Calculated properties

Compound, Space group, Case, Method, Remark, Result
the product complex of the gas-phase protolysis WH2Cp2 + HBr → WH2CpBr + CpH, -, singlet, PBE0-D3(BJ)//ωB97X-D3(BJ), not checked against measurements, enthalpy at 298 K relative to the separated reactants -25.8 kJ/mol
bare Pd(111), -, "Si atom (in Cl3Si; bonded to 3 Cl, and to 3 Pd of the surface) of reacted SiHCl3 (split into Cl3Si (on Pd) and H (on Pd)), coverage 0.95 per nm²", r2SCAN+rVV10, other products may be lower, shortest bond length Si-Cl 2.10 Å; longest bond length Si-Cl 2.23 Å; shortest bond length Si-Pd (to the surface) 2.39 Å; longest bond length Si-Pd (to the surface) 2.47 Å; height above the adsorbate-free surface's top heavy atom 1.9 Å
4H-silicon carbide, P63mc, "vanadium replacing silicon next to interstitial hydrogen, 4H polytype, charge 0, spin 1, on the quasi-cubic site of Si, about Cs symmetry, nucleus: H with 1 C at 1.11 Å and 1 V at 1.74 Å, part of the defect, 1.74 Å from the atom with the most spin", HSE06, -, isotropic ¹H hyperfine coupling a -6.12 MHz; axial ¹H hyperfine coupling b (A∥ = a + 2b) 15.0 MHz; net spin on the atom (in its Voronoi cell) 0.082 electrons; net s spin on the atom (in its PAW sphere) -0.002 electrons; net p spin on the atom (in its PAW sphere) 0.003 electrons
a-SiO2 (4.1 OH/nm²), -, "band of the bend of OH bonded to Si (mixed with the Si-O stretch of OH bonded to Si; 2 modes per cell) at the reacting site before the step O-H* + O-HfI3* → (O)2HfI2* + HI (earlier: HfI4 binds at O-H and loses I as HI), 1.5 nm² per periodic cell", r2SCAN+rVV10, "such values missed their lab check in r2SCAN+rVV10; one small patch, and a learned potential made the glass", harmonic wavenumber of the band's lowest mode 903 cm-1; harmonic wavenumber of the band's highest mode 927 cm-1; harmonic wavenumber (as seen by a field normal to the surface) 924 cm-1; harmonic wavenumber (as seen by a field parallel to the surface) 909 cm-1
(100) LiF, -, "reaction Li* + F* + CH3COOH(g) → Li vacancy + Li(CH3COO)(g) + HF(g) at a top Li atom (originally bonded to 5 F), 1.18 nm² slab cell", r2SCAN+rVV10, this method missed its lab check on which materials etch, overall reaction energy per atom removed 3.79 eV
short-circuited IrO2(100)/Pca2_1-Hf0.5Zr0.5O2(001)/IrO2(100) heterostructure with each electrode terminated by its O plane, -, "8 cation planes thick, ordered alloy, rutile IrO2 strained to fit the film, abrupt single-domain model, polarization counted from cubic fluorite, with 1/2 N added for each outermost cation at its top interface, polarized toward the top interface", LDA on r2SCAN+rVV10 geometries, the same calculation in HSE06 missed its lab check, electron barrier (interface that the polarization points away from) 3.00 eV; electron barrier (interface that the polarization points toward) 2.26 eV; hole barrier (interface that the polarization points away from) 0.94 eV; hole barrier (interface that the polarization points toward) 1.68 eV
ferroelectric orthorhombic hafnium oxide, -, "yttrium replacing hafnium next to interstitial hydrogen, charge -1, spin 1/2, about C1 symmetry, nucleus: Hf with 7 O at 2.03 to 2.26 Å, 4.35 Å from the atom with the most spin", DD-PBE0 on HSE06 geometries, this charge is never the stable one; the electron may be partly the host's own, net spin on the atom (in its Voronoi cell) 0.006 electrons
"clean (010)-oriented NiSi surface (Pnma convention, b shorter than a and c)", -, "C atom (bonded to H, 2 C and Ru; one of 5 alike) of intact adsorbed RuCp2, surface concentration Γ = 0.89 nm⁻²", RPBE ΔSCF on r2SCAN+rVV10 geometries, "its lab check passed, but had no case like this; the thin slab distorts; the surface is metastable, as it has a lower form; partly dissociated, with a bond stretched by over 18%", "core-level C 1s binding energy (from the Fermi level, calibrated to one measured line) 284.88 eV"
"strontium and tin co-doped zinc blende AlN, 25 at.% Sr and 25 at.% Sn on the cation sublattice", -, "0 GPa, Al24Sr12Sn12N48 quasirandom supercell, single configuration", r2SCAN+rVV10, the same calculation in HSE06 missed its lab check, calculated band gap (counting any defect levels) 0.42 eV
rutile titanium dioxide, -, "molybdenum replacing titanium, charge +1, spin 1/2, about Cs symmetry, nucleus: O with 2 Ti at 1.95 to 2.01 Å and 1 Mo at 1.98 Å, 1.98 Å from the atom with the most spin, mean of 2 alike", HSE06, its structure isn't quite that of the measured centre, isotropic ¹⁷O hyperfine coupling a 1.95 MHz; axial ¹⁷O hyperfine coupling b (A∥ = a + 2b) -6.70 MHz; quadrupole coupling eQVzz/h of ¹⁷O -1.82 MHz; field-gradient asymmetry η 0.67; net spin on the atom (in its Voronoi cell) 0.040 electrons; net p spin on the atom (in its PAW sphere) 0.015 electrons
"cleavage of hydrogen from surface-bound CHNH2, with CHNH and H both staying adsorbed, on NiAl(100) terminated by aluminum", -, -, RPBE//rev-vdW-DF2, -, activation barrier from the adsorbed reactant 0.93 eV
a-InGaO (In:Ga = 1:2), -, "Ga atom (bonded to 5 O at 1.87 to 2.12 Å) (the lower in coupling of 2 such), defect-free, melt-quenched sample 3", r2SCAN with semicore states, such values missed their lab check; a learned potential made the glass, quadrupole coupling C_Q of ⁷¹Ga -15.9 MHz
polar orthorhombic (Pca21) Hf0.25Zr0.75O2 with Ga on 6.25% of the cation sites and compensating vacancies on 1.56% of the O sites, -, "0 GPa, Zr23Hf7Ga2O63 quasirandom supercell, single configuration", PBEsol, not checked against measurements, lattice constant a 5.241 Å; lattice constant b 5.033 Å; lattice constant c 5.061 Å
ZrO2:Ti (12.5 cat%) in the monoclinic P21/c phase, -, "epitaxial constraint: polar phase (111), biaxial strain -2%, orientation of lowest energy for this phase, 1 SQS, Zr28Ti4O64", HSE06 on r2SCAN+rVV10 geometries, not checked against measurements; the monoclinic phase is strongly distorted, energy relative to the polar Pca21 film -39.5 meV per formula unit
reaction Rh(EtCp)(cod)* + O* → Rh(cyclo[C(CHCH3)CHCHCHCH])(cod)* + OH* on Rh(211), -, "cod: 1,5-cyclooctadiene", harmonic transition-state theory on r2SCAN+rVV10//rev-vdW-DF2, "the same calculation in rev-vdW-DF2 missed its lab check on barriers; a bond is so stretched that an adsorbate may be little more than its pieces; an adsorbate's ring lies on the surface, and has nearly left its metal; the barrier may be far too high, as the path may not begin at the reactant's lowest pose; the slab's lower magnetic state isn't used", "log10 of the backward rate constant in s⁻¹ (300 °C, per site at unit coverages) -11.9"
clean MgO(100) surface, -, "Cl atom (bonded to Ta) of intact adsorbed TaCl5, surface concentration Γ = 0.71 nm⁻²", PBEsol ΔSCF on r2SCAN+rVV10 geometries, not checked against measurements; a bond of the surface opens, "core-level Cl 2p3/2 binding-energy shift (relative to Cl bonded to Ta in gaseous TaCl5, a mean over 5 such atoms) -3.03 eV"
bond scission HCOOH(a) → HCOO(a) + H(a) on Ru(10-15) with an ethylbenzene adlayer of 1.8 molecules/nm², -, "1.69 nm² cell, PhEt: ethylbenzene", rev-vdW-DF2, this method missed its lab check on clean surfaces' barriers; an adsorbed state may be short-lived, activation barrier from the adsorbed reactant 0.48 eV
W at the Σ9 (221)[1-10] symmetric tilt grain boundary in fcc Ir, -, 1.13 solute atoms per nm², PBEsol, the same calculation in r2SCAN missed its lab check, segregation energy from its most stable site in bulk Ir (negative if bound) (most stable site) -0.20 eV
polar orthorhombic (Pca21) ZrO2 with Er on 6.25% of the cation sites and compensating vacancies on 1.56% of the O sites, -, "(001)-oriented film at +2% biaxial strain, single Zr30Er2O63 special quasirandom structure, lowest unconstrained polarization-switching path found for 32 formula units", HSE06 on r2SCAN+rVV10 geometries, not checked against measurements; the path passes a structure below both polar states; its saddle is one of uniform reversal, switching barrier 3.5 meV per formula unit
"Mo/GaAs(110) (single adatom, bare surface)", -, with any surface reaction taken into account, HSE06+D3(BJ)//r2SCAN+rVV10, "the same calculation in r2SCAN+rVV10 missed its lab check; may include a change of the surface itself; an atom lies within the surface; it reacts with the surface, and a lower structure may well be missing", binding energy against the free atom (positive if bound) 3.18 eV
a-GaZnO (Ga:Zn = 2:1), -, "O atom (bonded to 2 Ga and 1 Zn; 2.79 Å from the defect) at interstitial H (charge -1; as a hydroxyl; nearest metals Ga at 2.5 Å, Zn at 2.5 Å, Zn at 2.5 Å, Ga at 3.0 Å and Ga at 3.0 Å)", r2SCAN, such values missed their lab check; a learned potential made the glass; metals trap two of the electrons; includes a lasting rearrangement of the glass, quadrupole coupling C_Q of ¹⁷O 5.48 MHz; field-gradient asymmetry η 0.42
α-alumina, -, "fluorine replacing oxygen, spin magnetic moments of 0 and 1 μB in charge states +1 and 0, respectively", HISS, one charge is never the lowest (negative U); such values missed their lab check, "relaxation energy (charge +1, from the geometry of charge 0) 2.86 eV; Huang Rhys factor (charge +1, from the geometry of charge 0) 47; effective phonon energy (charge +1, along the +1/0 configuration coordinate) 56 meV; effective phonon energy (charge 0, along the +1/0 configuration coordinate) 53 meV; emission width at 0 K (hole capture at charge 0) 0.94 eV"
La_i in amorphous Si4O5N2, -, "charge state +1, averaged over cells", PBEsol on r2SCAN geometries, not checked against measurements; a learned potential made the glass; a lower path may be missing, barrier to migrate 10 Å from its lowest site 3.86 eV
a-InZnO (In:Zn = 2:1), -, "O atom (bonded to 2 In and 2 Zn at 1.98 to 2.21 Å), defect-free, melt-quenched sample 5", r2SCAN with semicore states, such values missed their lab check; a learned potential made the glass, quadrupole coupling C_Q of ¹⁷O 1.96 MHz